DFT results

crystal  space group  functional  result
Ce3B14  Cmmm  GGA-PBE  density 5.29 g/cm³; energy above competing phases 112 meV/atom; cohesive energy 6.39 eV/atom; states at Fermi level 0.61 per eV per atom
tetragonal BaCoCuO5Y  P4/mmm  r2SCAN+rVV10  net magnetic moment 0.0 μB per atom
rhombohedral K2P6Sr  R-3m  LAK  density 2.37 g/cm³
cubic Cu4LaPt  F-43m  r²SCAN  density 10.64 g/cm³; energy above competing phases 112 meV/atom; cohesive energy 4.51 eV/atom; states at Fermi level 0.60 per eV per atom
Cd4SnBi7  P2  r²SCAN  volume 33 Å³ per atom
tetragonal BeGe2S6Sr  I4/mcm  r²SCAN  formation energy -0.7 eV per atom
Ti3VO6  C2  r2SCAN+U+rVV10  formation energy -3.0 eV per atom
tetragonal Ba3BrO5Tl2  P4/mmm  r2SCAN+rVV10  density 6.84 g/cm³; energy above competing phases 81 meV/atom; cohesive energy 4.43 eV/atom; states at Fermi level 0.07 per eV per atom